DFT results

NiSi (space group Pnma), La on Ni's site by optB86b-vdW on r2SCAN geometries (remark: not checked against measurements) -> solution energy of La relative to bulk La and bulk Ni 4.55 eV
rhombohedral yttrium oxyfluoride, Re_Y, under the most favourable growth conditions for the dopant, Δμ_Re = 0 eV and Δμ_Y = -6.21 eV relative to the elemental phases by r2SCAN with HSE06 band edges (remark: not checked against measurements) -> formation energy in the -3 charge state with the Fermi level at the valence band maximum 18.91 eV, E_form (EF at midgap) 2.63 eV
near-interface N_O plus H in an a-SiO2/a-InGaZnO4 stack, 6.5 angstroms inside the InGaZnO4 (amorphous) from interface 1 by r²SCAN (remark: one site in one model; shallow levels aren't counted; the passivant doesn't stay bonded at the defect; includes a wider rearrangement of the stack; a more oxidized form may be more stable) -> stable charge state at the VBM of amorphous InGaZnO4 6 e, q(EF = E_CBM), a-InGaZnO4 0.00 e
amorphous SiO2 surface model (OH coverage = 4.1 nm⁻²), band of the bend of OH bonded to Si (mixed with the Si-O stretch of OH bonded to Si; motion of the slab's own bonds; the lower in wavenumber of 2 such; 2 modes per cell) at the reacting site after the step O-H* + O-Ru(C5H5)* → (O)2Ru* + CpH (earlier: RuCp2 binds at O-H and loses Cp as CpH), 1.5 nm² surface cell by r2SCAN+rVV10 (remark: not checked against measurements; one small patch, and a learned potential made the glass; the product may have lower forms) -> per-cell infrared absorption intensity for light polarized normal to the surface 120 km/mol